- W(110), with half a layer of O in threefold hollows (2×1), surface W atom (bonded to O and 10 W, and to Cl of the adsorbate; 1.2 Å below the adsorbate-free surface's top heavy atom; one of 3 alike) beside the adsorbed product of the step HfCl4 → HfCl3* + Cl*, coverage 0.88 per nm²: r2SCAN ΔSCF on r2SCAN+rVV10 geometries (remark: its lab check passed, but had no case like this; the product may have lower forms) W 4f7/2 binding energy (referenced to the Fermi level, calibrated to one measured line) 31.60 eV, W 4f7/2 binding energy shift relative to the substrate peak 0.21 eV, initial-state contribution to the W 4f7/2 core-level shift relative to the substrate peak 0.39 eV, final-state (screening) contribution to the W 4f7/2 binding energy shift from the substrate line -0.18 eV